DFT results

We ran optPBE-vdW on Pt3S2SeOTe2 (Cm) and found that its heat of formation is -0.35 eV atom⁻¹.

When hafnium diselenide (P2_1/c) is calculated with MS0, the heat of formation is -1.24 eV atom⁻¹.

We ran r²SCAN on In3SbP3As (Amm2) and found that its heat of formation is -0.14 eV atom⁻¹.

We ran r²SCAN on ZrPbAg2S2Se2 (C2) and found that its heat of formation is -0.75 eV atom⁻¹.

When copper gold fluoride (Cu3AuF8) (C2/m) is calculated with r2SCAN+rVV10 (remark: not the ground state), the heat of formation is -1.59 eV atom⁻¹.

We ran SevenNet-l3i5 (machine-learned potential) on rubidium silver aluminum fluoride (RbAgAlF6) (C2) (remark: doubtful) and found that its heat of formation is -2.66 eV atom⁻¹.

When cobalt iridium germanide (CoIr3Ge4) (Pm) is calculated with PBEsol, the heat of formation is -0.31 eV atom⁻¹.

We ran HSE06 on Ag3Pd intermetallic (Pm-3m) and found that its heat of formation is -0.11 eV atom⁻¹.

When Ge7Si3 (R3m) is calculated with BEEF-vdW, the heat of formation is 0.03 eV atom⁻¹.

When KBeAs (P-6m2) is calculated with MS2, the heat of formation is -0.47 eV atom⁻¹.

When copper tin telluride (Cu3SnTe4) (I-42m) is calculated with mBEEF (remark: doubtful: it includes the strain energy of another functional's geometry), the heat of formation is -0.20 eV atom⁻¹.

We ran PET-MAD-S 1.6 (machine-learned potential) on Cs4Na2PAs (P-6m2) and found that its heat of formation is -0.41 eV atom⁻¹.

We ran r²SCAN on HgCu2SiS4 (I-42m) and found that its heat of formation is -0.51 eV atom⁻¹.

When V4GePN2 (P-6m2) is calculated with r2SCAN-L, the heat of formation is -0.85 eV atom⁻¹.

We ran r²SCAN on gold boride (Au2B) (Pnnm) and found that its heat of formation is 0.51 eV atom⁻¹.

When WSnS2Te2 (C2) is calculated with HSE06, the heat of formation is -0.17 eV atom⁻¹.